Simulation summary

Within r²SCAN, NaAlSe2 [R-3m, #166] is found to have an energy of formation of -1.18 eV/atom.